1. cubic La2O3 [Ia-3], Sc substituting for La (site 2 of 2), 1 in 16: GGA-PBE substitution energy 0.54 eV
2. Mg₄P₂Se [P4/mmm], Cl_Se, 1/4 substitution: SevenNet-l3i5 (machine-learned potential) substitution energy -0.78 eV
3. rock-salt YP [Fm-3m], La substituting for Y, 1 in 16: GGA-PBE (remark: doubtful: it includes the strain energy of another functional's geometry) substitution energy 0.35 eV
4. Sn₃SeTe₂ [P-3m1], As_Se, biaxial ε∥ = -0.75% in (0001) ({111} in cubic indices), 1/4 substitution: GGA-PBEsol substitution energy 0.80 eV
5. Al₄PAs₂Sb [P-42m], Ge_P, 1/4 substitution: GGA-PBE (remark: doubtful) substitution energy 1.77 eV
6. SrTiO₃ [R3m], Bi_Ti, 1/7 substitution: GGA-PBE substitution energy 8.36 eV
7. SnSiS2Se2 [C2], Al substituting for Si, under +3% of biaxial strain in the (001) plane ({110} on the underlying tetragonal axes), 1 in 5: SevenNet-0 (machine-learned potential) substitution energy -0.34 eV
8. Cd₅S₂SeTe₂ [Cm], P_S (site 2 of 2), 1/6 substitution: r²SCAN substitution energy 1.96 eV
9. ordered Hg₀.₅Zn₀.₅S [P3m1], P_S (site 1 of 6), 1/18 substitution: PET-OMat-S (machine-learned potential) substitution energy 1.36 eV
10. ordered Ga₀.₅Al₀.₅N [Cm], Ge_Ga (site 1 of 2), 1/8 substitution: SevenNet-l3i5 (machine-learned potential) substitution energy 1.61 eV
11. WSeTe [P-6m2], P_Se, 1/8 substitution: MACE-MPA-0 (machine-learned potential) (remark: doubtful: it includes the strain energy of another functional's geometry) substitution energy 0.98 eV
12. sinoite (Si₂N₂O), Ge_Si, 1/12 substitution: GGA-PBE (remark: doubtful: it includes the strain energy of another functional's geometry) substitution energy 2.86 eV
13. ordered Zr₀.₂Ti₀.₈N [I4/m], Mo_Ti, 1/16 substitution: GGA-PBEsol substitution energy 2.95 eV
14. InGa4AlP6 [P3m1], Ti substituting for Ga (site 1 of 4), 1 in 12: GGA-PBEsol substitution energy 0.44 eV
15. LaRu3Si2 [P6/mmm], Ba substituting for La, 1 in 6: GGA-PBEsol (remark: doubtful) substitution energy 2.24 eV
16. IrPt [Pmmn], Cu substituting for Pt, 1 in 16: PET-OMat-S (machine-learned potential) substitution energy -0.16 eV
17. Ag₃AsSe₄ [I-42m], Cd_Ag (site 1 of 2), 1/12 substitution: r²SCAN substitution energy -0.75 eV
18. SnSi3CGe3 [Pmm2], In substituting for Sn, 1 in 4: PET-MAD-S 1.6 (machine-learned potential) substitution energy -0.05 eV
19. Mg₃NH₃ [Pm-3m], Cu_Mg, 1/12 substitution: GGA-PBE (remark: doubtful: it includes the strain energy of another functional's geometry) substitution energy 2.70 eV
20. Hf2Zr2C3N [R-3m], Bi substituting for Hf, 1 in 8: SevenNet-0 (machine-learned potential) substitution energy 6.01 eV
21. PbSnSSe [Pmm2], Cl_Se, 1/8 substitution: GGA-PBE substitution energy -0.21 eV
22. Si3Ge [P-4m2], Bi substituting for Si (next to 2 Ge and 2 Si), 1 in 24: GGA-PBEsol substitution energy 1.33 eV
23. chalcopyrite CdSiAs₂, Zn_Cd, 1/8 substitution: MACE-MPA-0 (machine-learned potential) substitution energy -0.16 eV
24. In₂AlP₂Sb [P3m1], Te_P (next to 1 Al and 3 In), 1/8 substitution: PBE+D4 substitution energy 0.73 eV